DFT (LDA) gives Sc2RuIr (P4/mmm) an E_form of -0.85 eV atom⁻¹.

DFT-PBEsol gives TaSi₂C₃ (#186) an E_form of -0.01 eV atom⁻¹.

r2SCAN-L gives Hf₂Cu₂Si₂AsP (#99) an E_form of -0.57 eV atom⁻¹.

DFT (r2SCAN) predicts that Mg₂TaN₃ (#15) has an E_form of -1.32 eV atom⁻¹.

SCAN+rVV10 gives CaSn₃Se₄ (#221) an E_form of -0.86 eV atom⁻¹.

DFT (r2SCAN) gives Sc₄BiSb₃ (#65) an E_form of -1.07 eV atom⁻¹.

DFT (LDA) gives CdMg₄S₄Se (#119) an E_form of -1.23 eV atom⁻¹.

DFT (LDA) predicts that FeTaSe₃ (#11) (remark: not the ground state; doubtful: it includes the strain energy of another functional's geometry) has an E_form of -0.49 eV atom⁻¹.